Computed values

Ba3Sn2Te2 (space group #166)
functional: vdW-DF3-opt2
energy of formation: -1.32 eV per atom

CuFeS2 (space group #122), share: 10
functional: HSE06 with 10% exact exchange
band gap by HSE06 with 10% exact exchange: 0.57 eV
measured: band gap = 0.53 eV (chalcopyrite)

HgIn2S4 (space group Fd-3m)
functional: HSE
energy of formation: -0.59 eV per atom

CdSb2Se (space group #186)
functional: r²SCAN+rVV10
volume: 31.0 Å³ per atom

TlInS2 (space group #166)
functional: r²SCAN, averaged at 300 K
mean hole mass: 0.38 mₑ

CaMgAs2O7 (space group #5)
functional: r²SCAN+rVV10
energy of formation: -2.21 eV per atom

SmVO4 (space group #14)
functional: r²SCAN
shear modulus: 47.7 GPa
Young's modulus: 126 GPa

CsNbN2 (space group Fd-3m)
functional: r²SCAN+rVV10
net moment: 0.00 μB per atom